We ran DD-RSH-CAM on interstitial Ta in hexagonal La2O3 (P-3m1) and found that its shortest Ta–O bond length, q = 0 is 2.26 Å and its shortest Ta–O bond length, q = -1 is 2.28 Å.